Simulation summary

- UPdSb2 (P4/nmm, #129): DFT-PBEsol cell parameter a 4.304 Å, c-axis lattice parameter 9.435 Å, density 11.17 g/cm^3, average nearest-neighbor distance ⟨d_NN⟩ 2.910 Å, distance from antimony to the closest atom in its first coordination shell 2.746 Å, longest Sb bond length in the first coordination shell 3.217 Å
- fcc neptunium dihydride, (001) biaxial strain, ε = +1.6%: DFT-HSE06 (remark: not the ground state) density of states N(E) averaged over approximately E_F ± 0.2 eV 0.382 states/eV per atom, electron spin polarization in an energy window around E_F 48.72 %, largest local magnetic moment (spin contribution) 2.919 μ_B
- tungsten(IV) oxide (Pbca, #61): WC calculated bandgap energy 0.00 eV
- PbTiSe3 (Pm-3m): TPSS reflectivity at 589 nm 50.62 %, index of refraction at 589 nm 2.523, imaginary refractive index (589 nm) 2.833, index of refraction at 193 nm 1.108, imaginary refractive index (193 nm) 1.306
- Hf3NbC2Si2 (P3m1, #156): DFT (LDA) reflectivity at 589 nm 49.77 %, index of refraction at 589 nm 3.474, imaginary refractive index (589 nm) 2.765, index of refraction at 193 nm 1.931, imaginary refractive index (193 nm) 2.412
- Sr4Ni5Pd3Sn2Ge6 (Fmm2, #42): DFT-r2SCAN formation enthalpy -0.54 eV/atom
- CdH12TeO9 (R3): EV93 calculated minimum direct band gap 4.777 eV
- FeNi2Al4 (I4/mmm, #139): DFT-PBEsol formation enthalpy -0.50 eV/atom